DFT results

Task: estimate the DFT-r2SCAN result for Ba$_2$SeH$_2$ (I4/mmm, no. 139) (+1.6% [100] uniaxial strain, lateral dimensions fixed) (remark: doubtful: two programs disagree under PBEsol).
Answer: hole mass (harmonic mean over directions) 2.161 m_e

Task: estimate the LDA+SOC result for alpha-BeI$_2$ (Ibam, no. 72).
Answer: hole mass (harmonic mean over directions) 0.648 m_e

Q: What does OFR2 give for La2Y2O4I3Br (I4mm) (remark: doubtful)?
A: The hole mass (harmonic mean over directions) is 0.733 m_e.

Task: estimate the PBEsol+D3(BJ) result for perovskite CaRbH$_3$ (biaxially strained by +1.6% in the (001) plane) (remark: doubtful).
Answer: hole mass (harmonic mean over directions) 1.196 m_e

Q: What does DFT-r2SCAN give for CsIO$_3$ (R3m, no. 160) (biaxially strained by -0.8% in the (0001) plane) (remark: doubtful: two programs disagree under PBEsol)?
A: The hole mass (harmonic mean over directions) is 0.987 m_e.

Task: estimate the DFT-PBEsol result for rocksaline WMgN$_2$ (biaxially strained by +1% in the (0001) plane).
Answer: hole mass (harmonic mean over directions) 0.355 m_e, energy relative to the unstrained cell 3.972 meV/atom and mean in-plane stress, positive in tension 7.167 GPa

Task: estimate the mTASK result for C$_{11}$H$_{15}$CuCl$_2$N$_2$O$_2$ (P1, no. 1) (at a pressure of 1 GPa).
Answer: hole mass (harmonic mean over directions) 3.751 m_e

Q: What does MGGAC give for C$_{10}$H$_8$N$_2$S$_2$ (P2$_1$/c, no. 14)?
A: The hole mass (harmonic mean over directions) is 1.412 m_e.

Q: What does r2SCAN+D3(BJ) give for Sn$_3$Hf$_2$S$_6$Se$_4$ (P3m1, no. 156) (at a pressure of 3 GPa)?
A: The hole mass (harmonic mean over directions) is 0.585 m_e.

Task: estimate the BLYP result for Al$_5$B$_2$P$_5$As$_2$ (Imm2, no. 44).
Answer: hole mass (harmonic mean over directions) 0.422 m_e

Task: estimate the DFT-r2SCAN result for Sn$_2$YNaO$_6$ (P4/mmm, no. 123).
Answer: hole mass (harmonic mean over directions) 1.621 m_e

Q: What does TPSS give for ScLiCs2Cl6 (Fm-3m) (remark: doubtful)?
A: The hole mass (harmonic mean over directions) is 1.606 m_e.

Q: What does AM05 give for AsIn$_2$AlO$_6$ (R3, no. 146)?
A: The hole mass (harmonic mean over directions) is 2.071 m_e.

Q: What does DFT-r2SCAN give for Zn$_2$BeSe$_2$Te (P3m1, no. 156)?
A: The hole mass (harmonic mean over directions) is 0.315 m_e.

Q: What does GLLB-SC give for SnPb$_5$S$_3$Te$_3$ (P3m1, no. 156) ([0001] axis strained uniaxially by -1.2%)?
A: The hole mass (harmonic mean over directions) is 0.184 m_e.

Task: estimate the DFT-PBEsol result for Nb$_3$TaRb$_4$N$_8$ (P-4, no. 81) (at the lattice parameters of K$_4$TaNb$_3$N$_8$).
Answer: hole mass (harmonic mean over directions) 0.744 m_e and median energy of the optical transitions 4.871 eV